Simulation summary

## α-Al₂O₃, interstitial Ta (Taᵢ)
DD-RSH-CAM results
remark: a lower state may be missing; the guest may have taken a host atom's site; spin-orbit coupling matters here, and is left out; less sure for a partly filled d or f shell; an unsure finite-size correction; the host's gap may be too wide; this method missed its lab check
(+4/+5) charge transition level below the CBM: 5.75 eV

## Si (001) (2×1 phase, Cl-capped elsewhere), band of the Si-Cl stretch of Cl bonded to Si (one mode per cell) at the reacting site after the step AsCl3(g) → AsCl2* + Cl* (at the two atoms of one dimer (bare Si and bare Si)), 2.4 nm² per periodic cell
rev-vdW-DF2 results
remark: the product may have lower forms
harmonic normal-mode frequency: 527 cm^-1

## the 180° domain wall on (010) in polar orthorhombic (Pca21) Hf0.5Zr0.5O2, with the tetragonal pattern reversed and the polar layers shifted by half a cell, cations ordered in planes that alternate along a
r2SCAN results
remark: not checked against measurements
domain wall formation energy per unit area: 371.9 mJ/m²
polarization change across the domain wall, O staying in its cation tetrahedron: 103.9 μC cm⁻²

## cubic RuAl [Pm-3m, No. 221], [010]-oriented step edge on the aluminum-terminated (100) face, single-height step on vicinal (401) with 11.9 Å wide terraces, no reconstruction, PBEsol lowest-energy edge at midpoint chemical potentials, minimum coordination number 6 at Al, 0.5 extra Al atoms per repeat unit with respect to the bulk and terraces
RPBE on rescaled PBEsol geometries results
remark: the same calculation in r2SCAN+rVV10 missed its lab check
ledge energy per edge period with μ at the mean of its pure-element bounds: 885 meV
step formation energy β per unit length (chemical potentials halfway between the elemental limits): 292.9 meV/Å
ledge energy per edge period in equilibrium with a pure ruthenium reservoir: 1199 meV
ledge energy per edge period in equilibrium with a pure aluminum reservoir: 570 meV

## MoOF₄(a) + BH₂(a) → MoOF₃(a) + BH₂F(a) on a Mo(110) surface
optB88-vdW//rev-vdW-DF2 results
remark: this method puts whole depositions too far uphill
reaction energy E_rxn, non-interacting separate adsorbates: -0.31 eV

## an isolated pair of neutral Mg and Pd atoms, lowest electronic state found, relative to the separate atoms
scalar-relativistic PBE0 results
remark: not checked against measurements
interatomic potential at 0.2 Å: 10059.3 eV
interatomic potential at 0.25 Å: 6170.3 eV
interatomic potential at 0.3 Å: 4043.6 eV
interatomic potential at 0.35 Å: 2807.0 eV
interatomic potential at 0.4 Å: 2017.0 eV
interatomic potential at 0.45 Å: 1455.1 eV

## a-TiO₂ with an OH site density of 4.1 sites/nm², reaction O-H* + Hf(NMe2)4 → O-Hf(NMe2)3* + HNMe2 (Hf(NMe2)4 = tetrakis(dimethylamido)hafnium) at a full inhibitor layer of acetylacetone (enol) (bound by Hacac + OH* → C5H7O2* + H2O; 2.0 per nm²), less one molecule per cell,, in-plane cell area 1.46 nm²
HSE06-D3(BJ)//r2SCAN+rVV10 results
remark: not checked against measurements; one patch of a glass that a learned potential made
ΔETS (vs. separated reactants): -1.33 eV
barrier height measured from the adsorbed state: 0.53 eV
change in transition-state energy due to the inhibitor (inhibited − uninhibited, most favorable site on each): 1.00 eV
ΔE_rxn (separated reactants → adsorbed products): -2.57 eV
reaction energy including product desorption, relative to the separated reactants: -2.68 eV

## clean Pt(111) surface, one impact of a neutral 4 eV Xe atom, θi = 45° from the normal, impact parameters b1 = 1.71 Å and b2 = 0.47 Å (both top-layer Pt), Ts = 0 K, at F_max on the projectile
PBEsol on r2SCAN geometries results
remark: not checked against measurements; one trajectory, not a mean
potential energy change ΔE_pot from the resting slab and far-off projectile: 1.02 eV